amorphous InGaZnO4 (cooled at 270 K/ps), Zn atom (bonded to 4 O at 1.91 to 2.11 Å), defect-free, quenched sample 4 by r2SCAN (remark: such values missed their lab check; a learned potential made the glass) => ⁶⁷Zn NQCC (C_Q) -25.5 MHz, asymmetry η_Q of the quadrupole coupling tensor 0.73